{"formula": "Al_C at a C dangling-bond site backed by three Si atoms near the SiO2/4H-SiC{0001} interface", "case": "0.9 Å into the 4H-SiC from interface 2, the C face, (000-1), of 4H-SiC against SiO2", "xc": "HSE", "remark": "one site in one model; includes a wider rearrangement of the stack; its depth differs with its charge; a hybrid's energy for a metal is a doubtful reference; not checked against measurements", "passivation reaction energy (negative if exothermic) exchanging atoms with fcc Al and graphite (Fermi level at mid-gap of 4H-SiC) [eV]": 3.00}